{"formula": "corundum (alumina)", "case": "Ag_Al center, charge -1, spin 1/2, about C1 symmetry, nucleus: O with 3 Al at 1.79 to 1.92 Å and 1 Ag at 2.31 Å, 2.31 Å from the atom with the most spin", "xc": "HSE06", "¹⁷O principal hyperfine coupling constant (smallest in magnitude) [MHz]": -0.09, "¹⁷O principal hyperfine coupling constant (middle by magnitude) [MHz]": -0.15, "¹⁷O principal hyperfine coupling constant (largest in magnitude) [MHz]": -11.0, "core-polarization contribution to the ¹⁷O isotropic hyperfine coupling constant [MHz]": 2.55}
{"formula": "monoclinic hafnium oxide", "sg": "P2_1/c", "case": "C_O-In_Hf associate, charge 0, spin 1/2, on the O site with 3 Hf at a mean 2.08 Å, about C1 symmetry, nucleus: O with 4 Hf at 2.12 to 2.26 Å, 2.64 Å from the atom with the most spin", "xc": "HSE06", "¹⁷O principal hyperfine coupling constant (smallest in magnitude) [MHz]": -8.26, "¹⁷O principal hyperfine coupling constant (middle by magnitude) [MHz]": -8.40, "¹⁷O principal hyperfine coupling constant (largest in magnitude) [MHz]": -17.7, "core-polarization contribution to the ¹⁷O isotropic hyperfine coupling constant [MHz]": 2.21}